According to DFT (LDA), Ta₅NbAs₂P₄ (P1, No. 1) (remark: doubtful: it includes the strain energy of another functional's geometry) has an energy of mixing from Nb3AsP2 and Ta3AsP2 in the Fdd2 structure of -0.148 meV/atom.